Calculated properties

compound & space group & theory & result \\
\hline
hexagonal NiS & - & r2SCAN & intrinsic resistivity at 300 K 42 micro-ohm cm \\
CuIr & P4/mmm & PBEsol & Debye temperature from elastic wave velocities 318.8 K \\
Ti₂CuAg & P4/mmm & vdW-DF & electronic DOS in a window of about ±0.2 eV centered on the Fermi energy 1.404 states/eV per atom \\
In₂NP & R3m & PBE & mean atomic volume 21 Å³/atom \\